Relaxed structures from a DFT study of a free-standing 1.13 nm thick (111) film of Pt (Fm-3m); 5 atomic layers, with 7.5 Cl atoms/nm² adsorbed in an ordered layer on the top face

They can include metastable forms, forms that only their symmetry keeps from distorting, and reference structures, such as a clean host or a free molecule. Many lattices were held, and may come from another functional.

A film (1 Cl and 10 Pt atoms), relaxed in PBEsol:
11
Lattice="4.1548 2.3988 0 -1.3849 2.3988 0 0 0 24" pbc="T T F"
Pt 1.396 0.814 7.433
Pt 2.793 3.218 7.443
Pt 1.386 2.374 9.705
Pt 2.774 4.769 9.727
Pt -0.021 1.535 11.963
Pt 1.385 3.931 11.97
Pt -0.007 3.177 14.172
Pt 2.768 3.152 14.272
Pt 0.004 0.208 16.509
Pt 1.407 2.666 16.504
Cl 0.02 2.568 18.449

A film (1 Cl and 10 Pt atoms), relaxed in PBEsol:
11
Lattice="4.1548 2.3988 0 -1.3849 2.3988 0 0 0 24" pbc="T T F"
Pt 0.016 3.187 7.446
Pt 2.781 3.185 7.449
Pt -1.348 2.363 9.719
Pt 1.423 2.362 9.728
Pt 0.067 1.546 11.966
Pt 1.446 3.942 11.977
Pt 0.084 3.136 14.234
Pt 2.841 3.126 14.198
Pt -1.326 2.307 16.437
Pt 1.438 2.305 16.53
Cl 1.518 2.352 18.797

A film (1 Cl and 10 Pt atoms), relaxed in PBEsol:
11
Lattice="4.1548 2.3988 0 -1.3849 2.3988 0 0 0 24" pbc="T T F"
Pt -0.027 3.021 7.45
Pt 2.729 3.017 7.443
Pt 1.35 2.2 9.736
Pt 2.731 4.604 9.712
Pt -0.032 1.388 11.976
Pt 1.334 3.79 11.971
Pt 2.726 3.069 14.185
Pt -0.04 3.05 14.287
Pt -0.024 0.268 16.526
Pt 1.338 2.615 16.533
Cl 2.74 2.589 18.474
